Computed values

MgZn3Te4 [P-43m] | r2SCAN+rVV10 | lattice thermal conductivity along the a axis at room temperature from the Boltzmann transport equation with r2SCAN: 12.28 W/(m·K) | lattice thermal conductivity along the b axis at room temperature (BTE, r2SCAN): 12.28 W/(m·K) | c-axis phonon thermal conductivity κ$_{ph}$ at room temperature (Boltzmann transport equation, r²SCAN meta-GGA): 12.28 W/(m·K) | phonon MFP at 50% of cumulative κ$_L$ at room temperature from the Boltzmann transport equation with r2SCAN: 328.0 nm | Tr(κ$_L$)/3 of the isotopically pure material at room temperature (BTE, r2SCAN functional): 12.67 W/(m·K) | four-phonon scattering fraction for heat-carrying modes at room temperature from the Boltzmann transport equation with r2SCAN: 21.0 %
Li$_2$SiS$_3$ [Cmc2$_1$] | r2SCAN+rVV10 | lattice thermal conductivity along the a axis at room temperature from the Boltzmann transport equation with r2SCAN: 5.07 W/(m·K) | lattice thermal conductivity along the b axis at room temperature (BTE, r2SCAN): 6.00 W/(m·K) | c-axis phonon thermal conductivity κ$_{ph}$ at room temperature (Boltzmann transport equation, r²SCAN meta-GGA): 7.04 W/(m·K) | phonon MFP at 50% of cumulative κ$_L$ at room temperature from the Boltzmann transport equation with r2SCAN: 59.8 nm | Tr(κ$_L$)/3 of the isotopically pure material at room temperature (BTE, r2SCAN functional): 6.10 W/(m·K) | four-phonon scattering fraction for heat-carrying modes at room temperature from the Boltzmann transport equation with r2SCAN: 15.0 %
Al$_2$GeS [I$\bar{4}$2d] | r2SCAN+rVV10 | lattice thermal conductivity along the a axis at room temperature from the Boltzmann transport equation with r2SCAN: 17.51 W/(m·K) | lattice thermal conductivity along the b axis at room temperature (BTE, r2SCAN): 17.51 W/(m·K) | c-axis phonon thermal conductivity κ$_{ph}$ at room temperature (Boltzmann transport equation, r²SCAN meta-GGA): 17.98 W/(m·K) | phonon MFP at 50% of cumulative κ$_L$ at room temperature from the Boltzmann transport equation with r2SCAN: 177.7 nm | Tr(κ$_L$)/3 of the isotopically pure material at room temperature (BTE, r2SCAN functional): 18.42 W/(m·K) | four-phonon scattering fraction for heat-carrying modes at room temperature from the Boltzmann transport equation with r2SCAN: 7.2 %
HgAlSbTe [R3m] | r2SCAN+rVV10 | lattice thermal conductivity along the a axis at room temperature from the Boltzmann transport equation with r2SCAN: 1.98 W/(m·K) | lattice thermal conductivity along the b axis at room temperature (BTE, r2SCAN): 1.98 W/(m·K) | c-axis phonon thermal conductivity κ$_{ph}$ at room temperature (Boltzmann transport equation, r²SCAN meta-GGA): 1.00 W/(m·K) | phonon MFP at 50% of cumulative κ$_L$ at room temperature from the Boltzmann transport equation with r2SCAN: 12.6 nm | Tr(κ$_L$)/3 of the isotopically pure material at room temperature (BTE, r2SCAN functional): 1.66 W/(m·K) | four-phonon scattering fraction for heat-carrying modes at room temperature from the Boltzmann transport equation with r2SCAN: 31.0 %
FeGa$_2$Se$_4$ [P$\bar{3}$m1] | r2SCAN+rVV10 (remark: without scattering by spins) | lattice thermal conductivity along the a axis at room temperature from the Boltzmann transport equation with r2SCAN: 4.98 W/(m·K) | lattice thermal conductivity along the b axis at room temperature (BTE, r2SCAN): 4.98 W/(m·K) | c-axis phonon thermal conductivity κ$_{ph}$ at room temperature (Boltzmann transport equation, r²SCAN meta-GGA): 0.93 W/(m·K) | Tr(κ$_L$)/3 of the isotopically pure material at room temperature (BTE, r2SCAN functional): 3.67 W/(m·K) | lattice thermal conductivity along the most conductive direction at room temperature (dispersion-corrected r2SCAN): 5.0 W/(m·K)
chalcopyrite zinc tin arsenide | r2SCAN+rVV10 | lattice thermal conductivity along the a axis at room temperature from the Boltzmann transport equation with r2SCAN: 17.69 W/(m·K) | lattice thermal conductivity along the b axis at room temperature (BTE, r2SCAN): 17.69 W/(m·K) | c-axis phonon thermal conductivity κ$_{ph}$ at room temperature (Boltzmann transport equation, r²SCAN meta-GGA): 18.68 W/(m·K) | phonon MFP at 50% of cumulative κ$_L$ at room temperature from the Boltzmann transport equation with r2SCAN: 249.9 nm | Tr(κ$_L$)/3 of the isotopically pure material at room temperature (BTE, r2SCAN functional): 18.51 W/(m·K) | four-phonon scattering fraction for heat-carrying modes at room temperature from the Boltzmann transport equation with r2SCAN: 11.9 %; vs observed: thermal conductivity = 7.4 W/(m K) (298 K), thermal conductivity = 15 W/(m K) (chalcopyrite, 300 K)
Cu2 Hg1 Se1 Sn1 Te3 [Cm] | r2SCAN meta-GGA (remark: without scattering by electrons) | lattice thermal conductivity along the a axis at room temperature from the Boltzmann transport equation with r2SCAN: 2.22 W/(m·K) | lattice thermal conductivity along the b axis at room temperature (BTE, r2SCAN): 2.17 W/(m·K) | c-axis phonon thermal conductivity κ$_{ph}$ at room temperature (Boltzmann transport equation, r²SCAN meta-GGA): 1.88 W/(m·K) | Tr(κ$_L$)/3 of the isotopically pure material at room temperature (BTE, r2SCAN functional): 2.03 W/(m·K) | largest principal value of the r2SCAN BTE lattice thermal conductivity tensor at room temperature: 2.22 W/(m·K)
ordered Sr$_{0.25}$Ca$_{0.75}$SnO$_3$ [Pm] | r2SCAN meta-GGA | lattice thermal conductivity along the a axis at room temperature from the Boltzmann transport equation with r2SCAN: 5.18 W/(m·K) | lattice thermal conductivity along the b axis at room temperature (BTE, r2SCAN): 5.14 W/(m·K) | c-axis phonon thermal conductivity κ$_{ph}$ at room temperature (Boltzmann transport equation, r²SCAN meta-GGA): 5.01 W/(m·K) | phonon MFP at 50% of cumulative κ$_L$ at room temperature from the Boltzmann transport equation with r2SCAN: 40.8 nm | Tr(κ$_L$)/3 of the isotopically pure material at room temperature (BTE, r2SCAN functional): 5.13 W/(m·K) | four-phonon scattering fraction for heat-carrying modes at room temperature from the Boltzmann transport equation with r2SCAN: 12.2 %